Crystal; System; Method; Remark; Result
B20 PtAl; -; DFT (PBE); -; lowest optical-branch frequency at the BZ center (negative for an imaginary mode) 91.27 cm-1
hcp Ti; +1% biaxial strain in the (0001) plane; DFT (PBEsol); without LO-TO splitting; highest phonon wavenumber at q = 0 (without LO–TO splitting) 201 cm-1